DFT results

isolated Ni atom on a suspended pristine InSe monolayer / rev-vdW-DF2 on r2SCAN+rVV10 geometries (remark: the same calculation in r2SCAN+rVV10 missed its lab check) / E_bind at the most favourable binding site, free-atom reference, positive when bound 3.93 eV / energy of the transition state for crossing the sheet, with the free atom as zero -2.63 eV
bare WC(0001), ending in W, reaction aniline → C6H6N* + H* (by C-H scission), 0.88 nm² cell / rev-vdW-DF2//r2SCAN+rVV10 (remark: r2SCAN+rVV10 missed its lab check on barriers) / Ea from the adsorbed state 1.21 eV / apparent barrier (transition state vs. separated reactants) -1.92 eV